DFT results

crystal	symmetry	case	functional	remark	result
RbFeS2O8	P-3	neutral O vacancy (4-fold site), 36-atom cell	LDA+U	not the ground state	net spin magnetic moment per cell 15 Bohr magnetons; largest local magnetic moment (spin contribution) 4.193 Bohr magnetons
SrPb4Se4S	Immm	-	BEEF-vdW	-	calculated band gap 1.1 eV